DFT (PBEsol) run on Ta3VTi2Ge3 [No. 38] finished: formation enthalpy = -0.5 eV atom⁻¹
PET-MAD-S 1.6 (machine-learned potential) run on Ta2C [No. 162] finished: formation enthalpy = -0.7 eV atom⁻¹; vs measured: Ta2C (P-3m1): formation enthalpy = -47.2 kcal/mol, or -0.682 eV/atom (298 K)